Simulation summary

ordered Ba0.5Ca1.5SnBi in Fmmm, orthorhombic by r2SCAN+SOC (remark: doubtful: it includes the strain energy of another functional's geometry) -> energy relative to the composition-weighted average of Ca2SnBi and Ba2SnBi in their P4/mmm forms 52.32 meV/atom